formula  space group  theory  result
K2CuCdF6  Cmmm  r2SCAN+U  nearest neighbours (Cu–F) 1.89 Å; nearest neighbours (Cd–F) 2.16 Å; nearest neighbours (K–F) 2.94 Å
C4H14O8P2Zn  C2/c  r2SCAN+rVV10  electron mass (at 3° from the normal to the ab plane) 0.84 m_e; electron mass (along b) 0.89 m_e; electron mass (at 3° from a) 2.1 m_e
Br5CoTl3  I4/mcm  HSE06 hybrid DFT  sizes of the largest moments within atomic spheres (Co) 2.60 μB
Na2UO4  Cmmm  r2SCAN meta-GGA  hole mass (along c) 3.6 m_e; hole mass (along b) 4.9 m_e; hole mass (along a) 13 m_e
BiScSe3  R3m  r2SCAN+rVV10  distance to the next valence band 0.60 eV
AsNbNi  Pnma  r2SCAN meta-GGA  mean Bader charge (Nb) 1.10 e; mean Bader charge (Ni) -0.20 e; mean Bader charge (As) -0.90 e
RaAc2MnS5  I4/mcm  r2SCAN+rVV10 shifted to the HSE06 gap  refractive index at 589 nm (across c) 2.51; refractive index at 589 nm (along c) 2.55
Fe12P7Y2  P-6  r2SCAN meta-GGA  mean Bader charge (Y) 1.67 e; mean Bader charge (Fe) 0.35 e; mean Bader charge (P) -1.08 e